DFT results

| formula | case | functional | remark | standard deviation over sites at the top of the valence band of the formation energy (charge +2) [eV] |
|---|---|---|---|---|
| self-trapped holes (a peroxide at charge +2) in amorphous Ga-Zn oxide (Ga:Zn = 1:5) | Fermi level at the conduction band minimum, against the perfect film | HSE06 (relaxed in HSE06) | a learned potential made the glass; not checked against measurements, and a related check on crystals missed | 0.39 |